DFT results

r²SCAN+rVV10 predicts that a free-standing (011) film of 12 cation layers cut from polar orthorhombic (Pca21) ZrO2 (polar axis c, bare, faces named by its polarization as cut) (remark: not checked against measurements; the film left that phase as it relaxed, and what it became depends on the search) has a spacing between cation layers 7 and 8 (counted from the polarization's positive face) of 1.371 Å, a spacing between cation layers 8 and 9 (counted from the polarization's positive face) of 2.346 Å, a spacing between cation layers 9 and 10 (counted from the polarization's positive face) of 1.310 Å, a spacing between cation layers 10 and 11 (counted from the polarization's positive face) of 2.493 Å and a spacing between cation layers 11 and 12 (counted from the polarization's positive face) of 1.139 Å.

r²SCAN+rVV10 gives an isolated slab with 8 metal-atom layers built from bulk ferroelectric Pca21 Hf<sub>0.5</sub>Zr<sub>0.5</sub>O<sub>2</sub> in the (101) orientation (polar axis c, Hf and Zr in alternate planes, at +3% biaxial strain, with 1 × (OH⁻ added on the positive face and H⁺ added on the negative face) per 39 Å² cell) (remark: not checked against measurements) a spacing between cation layers 7 and 8 (counted from the polarization's positive face) of 1.555 Å.

r²SCAN+rVV10 gives a free-standing (001) film of 8 cation layers cut from polar orthorhombic (Pca21) HfO2 (polar axis c, bare, faces named by its polarization as cut) (remark: not checked against measurements; the film left that phase as it relaxed, and what it became depends on the search) a spacing between cation layers 7 and 8 (counted from the polarization's positive face) of 2.631 Å.

r²SCAN+rVV10 predicts that a free-standing (10-10) film of 12 cation layers cut from α (corundum, R-3c) Al2O3 (indexed on a 4.8 × 4.8 × 13.0 Å cell, with 2 × (O replaced by 2 F) on each face per 62 Å² cell) (remark: not checked against measurements) has a spacing between cation layers 7 and 8 (counted from the face with the higher vacuum level) of 1.366 Å, a spacing between cation layers 8 and 9 (counted from the face with the higher vacuum level) of 1.380 Å, a spacing between cation layers 9 and 10 (counted from the face with the higher vacuum level) of 1.351 Å, a spacing between cation layers 10 and 11 (counted from the face with the higher vacuum level) of 1.423 Å and a spacing between cation layers 11 and 12 (counted from the face with the higher vacuum level) of 1.330 Å.